{"formula": "amorphous In-Zn mixed oxide with a molar In-to-Zn ratio of 1:2", "case": "Zn atom (bonded to 4 O; 3.42 Å from the defect) at an O vacancy (charge +2; the missing O was bonded to 4 Zn; nearest metals Zn at 2.0 Å, Zn at 2.4 Å, Zn at 2.8 Å, Zn at 2.8 Å and Zn at 3.1 Å)", "xc": "r²SCAN", "remark": "such values missed their lab check; a learned potential made the glass; includes a lasting rearrangement of the glass", "⁶⁷Zn quadrupolar coupling constant C_Q [MHz]": 17.4, "η (EFG)": 0.55}
{"formula": "amorphous In-Zn mixed oxide with a molar In-to-Zn ratio of 1:3", "case": "Zn atom (bonded to 4 O; 2.52 Å from the defect) at interstitial H (charge +1; as a hydroxyl; nearest metals Zn at 2.4 Å, Zn at 2.5 Å, In at 2.6 Å, In at 2.9 Å and Zn at 2.9 Å)", "xc": "HSE06 on r²SCAN geometries", "remark": "such values missed their lab check; a learned potential made the glass; includes a lasting rearrangement of the glass", "⁶⁷Zn quadrupolar coupling constant C_Q [MHz]": -21.3}
{"formula": "amorphous Ga-Zn mixed oxide with a molar Ga-to-Zn ratio of 1:5", "case": "Zn atom (bonded to 4 O; 3.56 Å from the defect) at interstitial H (charge -1; as H on metal; nearest metals Zn at 1.6 Å, Zn at 1.7 Å, Zn at 2.7 Å, Zn at 2.9 Å and Zn at 3.0 Å)", "xc": "LAK on r²SCAN geometries", "remark": "such values missed their lab check; a learned potential made the glass; usually not the lowest form at this charge; includes a lasting rearrangement of the glass; the sign means little, as η is near 1", "⁶⁷Zn quadrupolar coupling constant C_Q [MHz]": -15.0}
{"formula": "amorphous Ga-Zn mixed oxide with a molar Ga-to-Zn ratio of 1:2", "case": "Zn atom (bonded to 4 O; 3.82 Å from the defect) at interstitial H (charge -1; as a hydroxyl; nearest metals Zn at 2.4 Å, Zn at 2.4 Å, Ga at 2.5 Å, Zn at 2.9 Å and Zn at 3.1 Å)", "xc": "LAK on r²SCAN geometries", "remark": "such values missed their lab check; a learned potential made the glass; metals trap two of the electrons, and in HSE06 such forms are almost never as stable as charge +1; includes a lasting rearrangement of the glass; the sign means little, as η is near 1", "⁶⁷Zn quadrupolar coupling constant C_Q [MHz]": 17.0}
{"formula": "amorphous oxide with a metal composition of In:Ga:Zn = 2:1:2", "case": "Zn atom (bonded to 4 O; to 5 O without the defect; 3.47 Å from the defect) at interstitial H (charge -1; as H on metal; nearest metals Ga at 1.6 Å, Ga at 1.9 Å, Zn at 3.1 Å, In at 3.1 Å and Ga at 3.4 Å)", "xc": "r²SCAN", "remark": "such values missed their lab check; a learned potential made the glass; usually not the lowest form at this charge; includes a lasting rearrangement of the glass", "⁶⁷Zn quadrupolar coupling constant C_Q [MHz]": 23.6, "η (EFG)": 0.67}
{"formula": "amorphous Ga-Zn mixed oxide with a molar Ga-to-Zn ratio of 1:1", "case": "Zn atom (bonded to 4 O; 3.43 Å from the defect) at interstitial H (charge +1; as a hydroxyl; nearest metals Zn at 2.2 Å, Ga at 2.3 Å, Zn at 2.4 Å, Zn at 2.6 Å and Ga at 2.6 Å)", "xc": "HSE06 on r²SCAN geometries", "remark": "such values missed their lab check; a learned potential made the glass", "⁶⁷Zn quadrupolar coupling constant C_Q [MHz]": -19.4}
{"formula": "amorphous In-Ga-Zn oxide (In:Ga:Zn = 2:1:3)", "case": "Zn atom (bonded to 4 O; 3.69 Å from the defect) at an O vacancy (charge 0; the missing O was bonded to 1 In and 3 Zn; nearest metals In at 1.4 Å, Zn at 1.9 Å, Zn at 2.0 Å, Zn at 2.2 Å and Zn at 3.2 Å)", "xc": "LAK on r²SCAN geometries", "remark": "such values missed their lab check; a learned potential made the glass", "⁶⁷Zn quadrupolar coupling constant C_Q [MHz]": 26.1}
{"formula": "amorphous oxide with a metal composition of In:Ga:Zn = 1:2:1", "case": "Zn atom (bonded to 4 O at 1.93 to 2.03 Å), defect-free, quenched sample 7", "xc": "r²SCAN with semicore states", "remark": "such values missed their lab check; a learned potential made the glass", "⁶⁷Zn quadrupolar coupling constant C_Q [MHz]": 17.9}